{"formula": "the reactant complex of the gas-phase silylation NiCl2 + SiHCl3 → Ni(SiCl3)Cl + HCl", "case": "triplet", "xc": "ωB97X-D3(BJ)", "Ni-Cl internuclear distance for the bond broken in going from reactants to products [angstrom]": 2.12, "Mayer bond order (MBO) of the Ni–Cl bond cleaved during the reaction": 0.97, "H-Si internuclear distance for the bond broken in going from reactants to products [angstrom]": 1.46, "Mayer bond order (MBO) of the H–Si bond cleaved during the reaction": 0.95, "separation of the nickel and silicon atoms between which the reaction forms a bond [angstrom]": 3.60, "Mayer bond index of the Ni-Si bond that the reaction creates": 0.00}
{"formula": "the reactant complex of the gas-phase ligand exchange Ni(tmeda)Cl2 + SiH(CH3)3 → NiH(tmeda)Cl + SiCl(CH3)3", "case": "triplet; tmeda: tetramethylethylenediamine", "xc": "ωB97X-D3(BJ)", "Ni-Cl internuclear distance for the bond broken in going from reactants to products [angstrom]": 2.27, "Mayer bond order (MBO) of the Ni–Cl bond cleaved during the reaction": 0.74, "Si-H internuclear distance for the bond broken in going from reactants to products [angstrom]": 1.51, "Mayer bond order (MBO) of the Si–H bond cleaved during the reaction": 0.73, "separation of the nickel and hydrogen atoms between which the reaction forms a bond [angstrom]": 1.91, "Mayer bond index of the Ni-H bond that the reaction creates": 0.19}